Simulation summary

compound	space group	case	functional	remark	result
gaseous TaO(NEt2)3	-	-	PBE0-D3(BJ)	-	total dipole moment 3.52 D; energy of the highest occupied molecular orbital -5.85 eV; calculated HOMO-LUMO energy gap 5.55 eV; zero-point vibrational energy 1101.6 kJ mol⁻¹; molar entropy under standard conditions of pressure, 298 K 689 J/(mol K); strongest IR band position (harmonic) 2981 cm^-1
Si2N2O/Si(001) interface	-	mean line of the regular Si atoms inside the Si in a stack	PBEsol on HSE06 geometries	one small model of the interface; the frozen core made Si's shifts 12% too large in test molecules	standard deviation of the initial-state Si 2p core-level shift across atoms 0.12 eV
Si3Ti5	P6_3/mcm	Al diffusing interstitially	PBEsol on r²SCAN geometries	not checked against measurements	E_m along [001] 2.05 eV; upper bound on the 3D migration barrier 4.11 eV; highest saddle-point energy along the Al diffusion path relative to bulk Al 2.92 eV; energy of the true interstitial relative to the lowest-energy configuration, in which it occupies a host site 0.45 eV; diffusion barrier between interstitial sites, excluding paths that rest on a host atom's site 1.60 eV
gas-phase reaction NbO(OtBu)3 → NbO(OtBu)2 + OtBu	-	-	ωB97M(2)//PBE0-D3(BJ)	not checked against measurements	DH_298 (bond dissociation enthalpy) 468.6 kJ mol⁻¹
non-crystalline In–Ga–Zn oxide with [In]:[Ga]:[Zn] = 3:1:1	-	O atom (bonded to 3 In and 1 Zn at 2.10 to 2.24 Å), no defects, quench #3	LAK on r²SCAN geometries	such values missed their lab check; a learned potential made the glass	¹⁷O quadrupolar coupling constant C_Q 2.69 MHz
splitting of adsorbed CH3C into adsorbed CH2C and one hydrogen adatom on the silicon-terminated (10-11) plane of hexagonal MoSi2	-	-	rev-vdW-DF2	-	length of the breaking C-H bond in the transition state 1.54 Å; ν_imag of the transition state (magnitude, slab frozen) 592 cm^-1; net charge on the adsorbate at the saddle point (Bader partitioning) -1.66 e; ZPE difference between transition state and initial state -0.14 eV
Cu3AsSe4	I-42m	r2SCAN structure	HSE06 + Boltzmann transport with a constant mean free path	the same calculation in r2SCAN missed its lab check; its Fermi surface is small, so slight doping could change this greatly; a component's sign depends on the scattering that is assumed	normal Hall coefficient at 295 K (low field along a, negative for n-type conduction) 29.6 ×10⁻¹⁰ m³/C; initial slope dρ_H/dB of the ordinary Hall resistivity at 295 K for B ∥ c (negative if electron-like) -15.2 ×10⁻¹⁰ m³/C; ordinary Hall effect (OHE) coefficient averaged over orientations at 295 K (weak field, negative for electrons) 14.7 ×10⁻¹⁰ m³/C
interstitial F in amorphous In-Ga-O with an In/Ga atomic ratio of 1/5	-	fluoride site at q = -1, bond lengths F–Ga 1.98 Å and F–In 2.23 Å, E_F at the CBM, referenced to ½F2	HSE06 (relaxed in HSE06)	a learned potential made the glass; not checked against measurements; one site in one model	defect formation energy E^f[X^q] for q = -1 -3.06 eV
defective monoclinic Hf0.25Zr0.75O2 (P21/c) containing non-charge-compensated O vacancies, 1.56% of O sites	-	0 GPa, Zr24Hf8O63 quasirandom supercell, single configuration	r2SCAN	not checked against measurements	short lattice constant of the pseudocubic cell 5.143 Å; intermediate edge length of the pseudocubic cell 5.216 Å; longest pseudocubic lattice parameter 5.313 Å
the third transition state in the aqueous cleavage of the Si-Ge bond of SiH(GeH3)(OH)-GeH3 (a cluster model of SiGe) by HF	-	3 further explicit waters, etchant at 1 mol/L, associative path; at this point: 2 H transfers	ωB97M-V/SMD//B3LYP-D4	-	charge of the central Si in Knizia's intrinsic atomic orbital scheme 1.30 e; IAO charge on the leaving Ge -0.14 e
aqueous reaction H3PO4 + Si(OH)3(OSiF(OSi(OH)3)2) → SiF(OSi(OH)3)2(OP(O)(OH)2) + Si(OH)4	-	pure water as a continuum only, non-dissociated solutes at 1 mol/L	LC-ωPBE-D3(BJ)/SMD//B3LYP-D4	checked against only a few measurements	free energy of reaction ΔG_r (T = 25 °C) 1.6 kJ mol⁻¹
parallel bilayer MoS2 on the sliding pathway with initial state AbA BcB and final state AbA CaC	-	compressed along the stacking direction at 2 GPa, stacking written bottom first, anions in caps	r²SCAN+rVV10	not checked against measurements	monolayer 2D elastic constant C11 144.5 N/m; monolayer 2D elastic constant C12 36.0 N/m
amorphous form of InGaZnO4	-	O atom (bonded to 2 In and 1 Ga; 3.79 Å from the defect) at an O vacancy holding two H (charge +2; as one H on metal and a hydroxyl; the missing O was bonded to 3 In; nearest metals In at 2.0 Å, In at 2.1 Å, In at 2.3 Å, Zn at 3.1 Å and In at 3.2 Å)	HSE06 on r²SCAN geometries	such values missed their lab check; a learned potential made the glass	¹⁷O quadrupolar coupling constant C_Q 6.13 MHz
clean rutile-type GeO2(110)	-	etch step HBr(g) → Br (on 1 Ge) + H (on 1 O) (HBr splitting its H-Br bond, starting over Ge and O), in-plane cell area of 1.07 nm²	rev-vdW-DF2//r²SCAN+rVV10	not checked against measurements; sensitive to the slab's thickness	ΔE (separated reactants → product) -1.71 eV
O2Si	P3_121	α-quartz structure, uniaxial tension along [2-1-13], all other stress components relaxed	r2SCAN	the indices depend on the axes' setting, which may be turned 180° about c from the usual one	volume strain ε_V in tension at ε = 17.5% 8.7 %; volume strain ε_V in tension at ε = 20% 9.1 %; volume strain ε_V in tension at ε = 22.5% 9.6 %; volume strain ε_V in tension at ε = 25% 10.0 %; volume strain ε_V in tension at ε = 27.5% 10.4 %; volume strain ε_V in tension at ε = 30% 10.4 %
single Ir adatom on Ir(111) with a 3:1 Ir:Ga mixed surface layer	-	-	transition-state theory on RPBE with r²SCAN+rVV10's prefactor	not checked against measurements; the added element's arrangement is assumed	rate constant k_hop(25 °C) per path, easiest direction 7.6e+06 s⁻¹; rate constant k_hop(100 °C) per path, easiest direction 1e+08 s⁻¹; rate constant k_hop(250 °C) per path, easiest direction 2e+09 s⁻¹; rate constant k_hop(400 °C) per path, easiest direction 1e+10 s⁻¹
β-Si3N4(10-10) with 4.5 NH2 and 4.5 NH per nm²	-	etch step (*N)3Si(NH2) + HF(g) + HF(g) → (*N)2SiF(NH2) + *NH + HF(g) (HF breaking the Si-N back bond, with a second HF as the proton's relay), 1.32 nm² cell	HSE06-D3(BJ)//r²SCAN+rVV10 with a ωB97M-V cluster correction	r2SCAN+rVV10 missed its lab check on barriers; a higher saddle may lie on the way; a lower path may exist; the saddle covers only a later part of the step	ΔE‡ measured from the separated reactants 0.26 eV
Heusler AlHfPd2	-	DFT-r2SCAN optimised crystal structure	HSE06 + Boltzmann transport with a constant mean free path	the same calculation in r2SCAN missed its lab check; the lattice has imaginary phonons at 295 K in one or more functionals	ordinary R_H at 295 K (low-field limit, negative if electron-like) 0.097 ×10⁻¹⁰ m³/C
a shorted capacitor of polar (Pca21) Hf0.5Zr0.5O2 (001) between Ti-ended TiC(111) electrodes	-	8 cation planes thick, ordered alloy, rock-salt TiC strained to fit the film, abrupt single-domain model, polarization counted from cubic fluorite	PBEsol on r²SCAN+rVV10 geometries	the same calculation in HSE06 missed its lab check; the film became distorted at an interface	n-type Schottky barrier with polarisation pointing away from the interface 0.62 eV; n-type SBH (polarization into the interface) 0.42 eV; p-type SBH (polarization away from the interface) 3.39 eV; Φ_p (P pointing toward the interface) 3.60 eV
Br loss from SiBr2CH3* to give SiBrCH3* and Br* on Si-terminated C49-TiSi2(021) (a axis shortest, b axis longest)	-	-	r²SCAN+rVV10//rev-vdW-DF2	the same calculation in rev-vdW-DF2 missed its lab check; no saddle, as the path falls straight to the products	energy barrier of the proposed pathway from the adsorbed reactant 0.45 eV
perovskite SrTiO3	-	(110) film at 0% biaxial strain, space group R3c	r²SCAN+rVV10	not checked against measurements; its symmetry isn't settled	normalised weight w_O at the valence band edge 0.98; CBM Ti fraction 0.93
Al3Zr	I4/mmm	Co on Zr's site, D023 structure	r²SCAN + defect scattering theory	not checked against measurements; it's magnetic in only some functionals	average residual resistivity per at.% over crystal directions, dilute limit 53.2 μΩ cm per at.%; Δρ_0,a/c in the dilute limit 40.5 μΩ cm per at.%; out-of-plane (c-axis) residual resistivity per at.%, dilute limit 78.8 μΩ cm per at.%
Mo(110)-(2×1) with 0.5 ML of O in threefold hollow sites	-	surface Mo atom (bonded to 10 Mo, and to F of the adsorbate; 1.1 Å below the adsorbate-free surface's top heavy atom) beside reacted MoF6 (split into F4Mo (on Mo and O) and 2 × F (on Mo)), adsorbed at an areal density of 0.89/nm²	PBEsol ΔSCF on r²SCAN+rVV10 geometries	its lab check passed, but had no case like this; other products may be lower	Mo 3d5/2 BE (vs. E_F, one-point calibration to experiment) 228.04 eV; Mo 3d5/2 binding energy shift relative to the substrate peak 0.14 eV
polar orthorhombic (Pca21) ZrO2 with Ce on 6.25% of the cation sites	-	(111) film at -2% biaxial strain, one quasi-random Zr30Ce2O64 cell	r²SCAN+rVV10	-	mean Bader net atomic charge on cerium 2.41 e; mean Bader net atomic charge on zirconium 2.69 e; mean Bader net atomic charge on oxygen -1.33 e
2nd TS of Nb-O scission in Nb2O5 wet etching (etchant HCl, water solvent, cluster model NbO(OH)2-ONbO(OH)2)	-	3 further explicit waters, etchant at 1 mol/L, its parts already together, a path on which the metal first binds the new group; at this point: 2 H transfers	B3LYP-D4/C-PCM	-	Nb–O distance to the leaving group 1.961 Å; magnitude of the imaginary frequency ν‡ 530 cm^-1
Si0.5Ge0.5(100), with OH on each dimer's Si and H on its Ge, on alternate sides of the row	-	reaction O-H* + SiMe3(NMe2) → O-SiMe3* + HNMe2 (first ligand exchange), surface supercell of 1.22 nm²	r²SCAN+rVV10	not checked against measurements; one random arrangement of the alloy	energy of adsorption before reaction, with negative values for bound states -0.83 eV; reaction energy after desorption of the gaseous product, relative to the separated reactants -1.01 eV; E_rxn at the most stable site found (separated products vs. separated reactants) -1.09 eV; energy of reaction from isolated reactants to adsorbed products, before any product desorbs -1.34 eV; energy cost of desorbing the gaseous product from the surface 0.32 eV
2×1-reconstructed Si(001) with all other surface sites terminated by Cl	-	reaction GeH3Cl(g) → GeH3* + Cl* (dissociative adsorption) at the two atoms of one dimer (bare Si and bare Si), simulation cell of area 2.36 nm²	HSE06-D3(BJ)//r²SCAN+rVV10 with a ωB97M-V cluster correction	not checked against measurements	energy change on reactant adsorption (adsorbed minus separated) -1.02 eV; product energy relative to the isolated reactants -2.89 eV
the aqueous cleavage of the Si-N bond of Si(OH)3-NHSiH3 (a cluster model of silicon nitride) by F⁻	-	no further explicit waters, etchant at 1 mol/L, an alternative to the lowest path found, associative path	ωB97M-V/SMD//B3LYP-D4	this method missed its lab check; with so few waters the separated reactants lie too high, so the etchant seems too reactive; ωB97M-V's Si-N barriers are far below those from measured etch rates	overall free-energy barrier ΔG‡ (25 °C, largest climb from the reactants or any earlier minimum) 103.2 kJ mol⁻¹
adsorbate-free Ru (0001) facet	-	I atom (bonded to 3 Ru of the surface) of reacted EtI (split into C2H5 (on Ru) and I (on Ru)), adsorbed at an areal density of 0.99/nm²	PBEsol ΔSCF on r²SCAN+rVV10 geometries	not checked against measurements; other products may be lower	core-level I 3d5/2 binding-energy shift (relative to I bonded to C in gaseous EtI, after adding the adsorbate-free surface's work function) -1.19 eV
saddle point for the gas-phase MoOF4 + SiH2Cl2 → MoH(O)F3 + SiHCl2F ligand-exchange reaction	-	on the singlet potential energy surface	ωB97X-D3(BJ)	-	magnitude of ν_imag 106 cm^-1; additional inter-reactant Mo–Si bond distance 3.00 Å; Mayer bond order for the additional inter-reactant Mo-Si bond 0.22; Hirshfeld charge of the first reactant fragment 0.04 e
H-elimination step cyclo[CCH2CH2CHCHCH2CHCH]* → cyclo[CCCH2CH2CHCHCH2CH]* + H* on an Rh(211) slab	-	-	harmonic transition-state theory on optB88-vdW//rev-vdW-DF2	the same calculation in rev-vdW-DF2 missed its lab check on barriers	log10 of the forward rate coefficient in s⁻¹ at 200 °C 7.1; log10 of the forward rate coefficient in s⁻¹ at 300 °C 8.2; log10 of the forward rate coefficient in s⁻¹ at 400 °C 9.0; base-10 logarithm of the per-site reverse rate constant in s⁻¹ at 300 °C and unit coverages 6.1
SiF-NH + HF/H3O⁺ reaction (aq, Si–N cleavage, corner site of the Si4(NH)6 cage model of silicon nitride, other corners bearing H)	-	associative mechanism, 3 additional explicit waters, preformed etchant complex at 1 mol/L	ωB97M-V/C-PCM//B3LYP-D4	this method missed its lab check	ΔG of the reactant complex vs. separated reactants (25 °C) -26.6 kJ mol⁻¹; ΔG_TS1 vs. isolated reactants (Si–F bond making plus 2 H transfers, T = 25 °C) -11.7 kJ mol⁻¹; G_rel of the intermediate (adduct, 25 °C, separated reactants as reference) -95.7 kJ mol⁻¹; ΔG(separated reactants → product complex) at 25 °C -169.0 kJ mol⁻¹